Calculated properties

bare TiN(100), reaction Mo(MeCp)(CO)2(NO) → O* + C8H7MoNO2* (Mo(MeCp)(CO)2(NO) = dicarbonyl(methylcyclopentadienyl)(nitrosyl)molybdenum) at a full inhibitor layer of butanethiol (bound by BuSH → C4H9S* + ½ H2; 5.6 per nm²), 1.78 nm² cell, gas at 10 Pa by transition-state theory on optB88-vdW//r²SCAN+rVV10 (remark: not checked against measurements; a structure isn't fully relaxed; from a constrained structure, not a true saddle; the inhibitors move aside, over an unknown barrier; the reference layer relaxed to a lower form; the top may be a constrained point on the way into the layer; with estimated vibrations) => log10 of the rate constant from the adsorbed state in s⁻¹ at 250 °C -47.4
pristine W(110), reaction Si(OH)(OtBu)3 → Si(OH)(OtBu)2* + OtBu* (Si(OH)(OtBu)3 = tris(tert-butoxy)(hydroxy)silane) at a full inhibitor layer of butanethiol (bound by BuSH → C4H9S* + ½ H2; 6.1 per nm²), surface cell area 1.48 nm², p = 10 Pa by transition-state theory on rev-vdW-DF2//r²SCAN+rVV10 (remark: not checked against measurements; a surface atom is drawn up, over an unknown barrier; from a constrained structure, not a true saddle; with estimated vibrations) => log10 of the rate constant from the adsorbed state in s⁻¹ at 250 °C -114.3
α-cristobalite SiO2(101) with 4.9 Si-H per nm², reaction Si-H* + Ru(PhEt)(Et-chd) → Si-Ru(Et-chd)(PhEt·H)* (Ru(PhEt)(Et-chd) = (1-ethyl-1,4-cyclohexadiene)(ethylbenzene)ruthenium), 1.63 nm² cell, gas at 10 Pa by transition-state theory on HSE06-D3(BJ)//r²SCAN+rVV10 (remark: r2SCAN+rVV10 missed its lab check on sticking probabilities; a lower path may exist; with estimated vibrations) => log10 of the rate constant from the adsorbed state in s⁻¹ at 250 °C -0.8
pristine Mo(110), reaction Ru(tmm)(CO)3 → C7H5O3Ru* + H* (by C-H scission; Ru(tmm)(CO)3 = tricarbonyl(trimethylenemethane)ruthenium) at a full inhibitor layer of acetic acid (bound by AcOH → C2H3O* + O* + ½ H2; 3.9 per nm²), less one molecule per cell,, surface cell area 1.54 nm², p = 10 Pa by transition-state theory on optB88-vdW//r²SCAN+rVV10 (remark: not checked against measurements; with estimated vibrations) => log10 of the rate constant from the adsorbed state in s⁻¹ at 250 °C 4.1, log10 of the reactive sticking coefficient at 250 °C -9.3
pristine Ru(0001), reaction [C6H12BO2]* + Ru(tmm)(CO)3 → [C6H12BO2]Ru(tmm)(CO)2* + CO (Ru(tmm)(CO)3 = tricarbonyl(trimethylenemethane)ruthenium) at a full inhibitor layer of pinacolborane (bound by HBpin → BC6H12O2* + ½ H2; 2.5 per nm²), surface cell area 1.57 nm², p = 10 Pa by transition-state theory on optB88-vdW//r²SCAN+rVV10 (remark: not checked against measurements; a structure isn't fully relaxed; from a constrained structure, not a true saddle; with estimated vibrations) => log10 of the rate constant from the adsorbed state in s⁻¹ at 250 °C -18.3
amorphous HfO2 with 6.7 OH per nm², reaction [C6H5N]H* + ZnEt2 → [C6H5N]ZnEt* + C2H6 (ZnEt2 = diethylzinc) at a full inhibitor layer of aniline (bound by aniline + OH* → C6H6N* + H2O; 4.2 per nm²), 1.19 nm² cell, gas at 10 Pa by transition-state theory on ωB97M-V//r²SCAN+rVV10 (remark: not checked against measurements; one patch of a glass that a learned potential made; with estimated vibrations) => log10 of the rate constant from the adsorbed state in s⁻¹ at 250 °C -6.3
bare Cu(111), reaction HfCl4 → HfCl3* + Cl* at a full inhibitor layer of imidazole (bound by imidazole → C3H3N2* + ½ H2; 6.1 per nm²), less one molecule per cell,, 1.48 nm² cell, gas at 10 Pa by transition-state theory on rev-vdW-DF2//r²SCAN+rVV10 (remark: not checked against measurements; with estimated vibrations) => log10 of the rate constant from the adsorbed state in s⁻¹ at 250 °C -1.3
(2×1)-reconstructed Si₀.₅Ge₀.₅(100) with each dimer atom capped by one H, reaction Si-H* + MoOCl4 → Si-Cl* + MoHOCl3, surface cell area 1.22 nm², p = 10 Pa by transition-state theory on rev-vdW-DF2//r²SCAN+rVV10 (remark: this method missed its lab check on sticking probabilities; a higher saddle may lie on the way; a lower path may exist; an electron probably moves on adsorption; one random arrangement of the alloy) => log10 of the rate constant from the adsorbed state in s⁻¹ at 250 °C 3.8